First-principles data

## CuPt-ordered GaP0.5As0.5, (11-20)-oriented surface, thickness t = 4.0 Å
WC+SOC results
electron affinity: 3.72 eV

## VS2 (vanadium disulfide), nanosheet
r2SCAN meta-GGA results
remark: doubtful
electron affinity: 5.80 eV

## Cr3AlO4Cl4 (Amm2, orthorhombic), nanosheet, 1L
rev-vdW-DF2 results
electron affinity: 4.96 eV

## HfSn2SSe5, nanosheet
DFT (PBE) results
remark: doubtful
electron affinity: 5.42 eV